Zr2SnO5 (space group P-1) by DFT (r2SCAN) => ρ 5.91 g/cc, cohesion energy 6.71 eV per atom
Zn8Ge3SiO16 (space group P-4), interstitial H by the study of a defect in DD-RSH-CAM (with r2SCAN's lattice and size correction) => defect acceptor level above the VBM (DD-RSH-CAM) 5.55 eV, deepest defect level from the nearest band edge (DD-RSH-CAM) 0.51 eV, E$_{C}$ − E$_{D}$ of interstitial hydrogen (DD-RSH-CAM) 0.51 eV, ΔE$_{form}$(H_i, q = +1, E$_{F}$ = E$_{VBM}$) from DD-RSH-CAM with a H$_{2}$(g) reservoir -3.64 eV
Al$_{4}$GeSiTe$_{2}$ (space group I$\bar{4}$2m) by HSE06+D3 => magnetization M 0.0 Bohr magnetons per atom
Zr$_{2}$Sc$_{10}$Mg$_{5}$Te$_{21}$Se$_{3}$ (space group P3m1), Cu at an interstitial site ($\mathrm{Cu_{i}}$) by r2SCAN+rVV10 (remark: in a cell of 41 atoms) => relaxation volume of one Cu interstitial -2.5 Å³
Ga$_{2}$PdLa$_{6}$ (space group P$\bar{6}$2m) by DFT (r2SCAN) => ΔE$_{f}$ -0.5 eV per atom
Bi$_{2}$Ba$_{4}$O (space group I4mm) by hybrid DFT (HSE06) => calculated band-gap energy 1.1 eV
ZrNb2N4 (space group P63/mmc) by DFT (r2SCAN) => modulus of rigidity 175 GPa, Young's modulus 438 GPa
tolovkite (IrSbS), (100) surface plane, against: water by DD-RSH-CAM, as a correction to r2SCAN+rVV10 => DD-RSH-CAM ionization potential 5.70 eV, electron affinity (EA) from the DD-RSH-CAM hybrid functional 3.69 eV
SrGa2SeS3 (space group Fddd) by DFT (r2SCAN) => ρ 3.90 g/cc, E$_{compound}$ − E$_{competing}$ phases 0 meV/atom, cohesion energy 4.02 eV per atom
In$_{6}$CdHgGe$_{6}$Sb$_{2}$O$_{28}$ (space group C2/m) by DFT (r2SCAN) => magnetization M 0.0 Bohr magnetons per atom
GaSbO$_{4}$ (gallium antimonate) (space group Pnc2) by r2SCAN+rVV10 => volume per atom 11 Å³ per atom
In$_{6}$IrRh (space group Cmmm) by DFT (r2SCAN) => volume per atom 22 Å³ per atom